Computed values

When outdiffusion of atomic nitrogen at the nickel/silicon-terminated NiSi(010) surface (cell convention b < a < c, the least tightly bound atom in a 10.4 N/nm² overlayer (6 per cell), the others kept adsorbed, most stable site with 2.15 Å ≤ d ≤ 4.3 Å → most stable site with d ≤ 2.15 Å, d the depth) is calculated with rev-vdW-DF2 (remark: not checked against measurements; a whole plane shifted sideways, so it may depend on the slab's size; not the effective barrier, as the route passes a lower minimum that would trap the atom), the transition-state energy relative to the initial state, excluding zero-point energy is 0.86 eV.
We ran rev-vdW-DF2 on outward diffusion of N at the Si-terminated hexagonal MoSi2(10-11) surface (the most weakly bound atom of an adsorbed layer of 5.6 N atoms/nm² (4 per cell), with the others left on the surface, from its most stable site up to 2.15 Å deep to that on the surface) (remark: not checked against measurements; the layer reconstructs the surface, and other reconstructions may be lower; metastable, as a structure with another adatom moved lies lower; a whole plane shifted sideways, so it may depend on the slab's size; a lower route may have been missed; the saddle leads to a state with another adatom moved; not the effective barrier, as the route passes a lower minimum that would trap the atom) and found that its transition-state energy relative to the initial state, excluding zero-point energy is 0.78 eV.